formula  symmetry  functional  unscreened Drude plasma energy [eV]  lowest unscreened intraband plasma energy over electric-field directions [eV]  −ε$_{1}$/ε$_{2}$ at 633 nm  fraction of incident sunlight absorbed by an opaque specimen [%]  luminous transmittance of a 10 nm thick film [%]  spectral width of the hyperbolic regime [eV]
Pd12Ga3Sb  P4/mmm  r²SCAN  3.33  2.80  0.19  37  15  0.00